Computed values

Te in Pm-3m / HSE06 / bulk modulus: 59 GPa; vs experiment: Te (P3121): bulk modulus = 23 GPa (measurement temperature between 1 and 300 K)
NaPuCO5 in P63/mmc / PBEsol / net magnetization: 0.38 Bohr magnetons per atom
NiCu3Al in I4mm / RPA@PBEsol (remark: doubtful: it includes the strain energy of another functional's geometry) / formation enthalpy: -0.10 eV per atom
Hf2TaFe4Ge4 in Immm / r2SCAN / net magnetization: 0.69 Bohr magnetons per atom
ZrVCu2Pb4 in P4mm / r2SCAN / mean atomic volume: 21.4 A^3/atom
In3BSb4 in Amm2 / PBEsol / near-Fermi-level density of states (DOS, window half-width ≈ 0.2 eV): 0.112 states/eV per atom
Tl2MnSiTe4 in I-42m / r2SCAN / formation enthalpy: -0.38 eV per atom
Sc2CoSnGe in C2/m / optB88-vdW / calculated band-gap energy: 0.00 eV